First-principles data

| compound | case | functional | remark | result |
|---|---|---|---|---|
| wurtzite AlN alloyed with Ti at 2.08% of the metal sites and C at 2.08% of the non-metal sites | relaxed lattice parameters and positions (zero stress), one Al47TiCN47 SQS, no configurational averaging | r2SCAN+rVV10 | - | average Bader charge of Al 2.50 e; average Bader charge of Ti 1.95 e; average Bader charge of N -2.49 e; average Bader charge of C -2.59 e |
| layered hexagonal (held flat) AlN with Ga on 33.3% of the cation sites | stress-free, one quasi-random Al32Ga16N48 cell | r2SCAN+rVV10 | - | average Bader charge of Al 2.52 e; average Bader charge of Ga 1.73 e; average Bader charge of N -2.26 e |
| antipolar o-Hf0.5Zr0.5O2 (Pbca) with 6.25% Al cation substitution compensated by 1.56% vacancies on the O sublattice | film constrained in plane to the (111) net of the polar phase, biaxially strained by +2%, own lowest-energy orientation, alloy modeled by one Hf15Zr15Al2O63 SQS | r2SCAN+rVV10 | - | average Bader charge of Al 2.59 e; average Bader charge of Hf 2.73 e; average Bader charge of Zr 2.68 e; average Bader charge of O -1.37 e |
| t-phase HfO2 (space group P42/nmc) with 12.5 cation% Al and 12.5 cation% Ta | relaxed lattice parameters and positions (zero stress), one Hf24Al4Ta4O64 SQS, no configurational averaging | r2SCAN+rVV10 | the tetragonal cell is distorted, and is tetragonal only on average | average Bader charge of Al 2.59 e; average Bader charge of Hf 2.73 e; average Bader charge of Ta 3.04 e; average Bader charge of O -1.37 e |
| indium-doped zinc blende Al0.83Sc0.17N, 12.5 at.% on the cation sublattice | relaxed lattice parameters and positions (zero stress), one Al34Sc8In6N48 SQS, no configurational averaging | r2SCAN+rVV10 | - | average Bader charge of Al 2.49 e; average Bader charge of Sc 1.87 e; average Bader charge of In 1.49 e; average Bader charge of N -2.26 e |
| Ca-Ta codoped zincblende AlN with 4.17% and 2.08% of the cations replaced, respectively | relaxed lattice parameters and positions (zero stress), one Al45Ca2TaN48 SQS, no configurational averaging | r2SCAN+rVV10 | - | average Bader charge of Al 2.49 e; average Bader charge of Ta 2.50 e; average Bader charge of Ca 1.40 e; average Bader charge of N -2.44 e |
| layered hexagonal (held flat) AlN with Li on 4.17% of the cation sites and V on 4.17% of the cation sites | stress-free, one quasi-random Al44Li2V2N48 cell | r2SCAN+rVV10 | - | average Bader charge of Al 2.53 e; average Bader charge of Li 0.87 e; average Bader charge of V 2.04 e; average Bader charge of N -2.44 e |
| boron-doped Al0.75Sc0.25N, rocksalt phase, doping level 2.08% of cation sites | relaxed lattice parameters and positions (zero stress), one Al35Sc12BN48 SQS, no configurational averaging | r2SCAN+rVV10 | - | average Bader charge of Al 2.53 e; average Bader charge of Sc 1.89 e; average Bader charge of B 2.23 e; average Bader charge of N -2.36 e |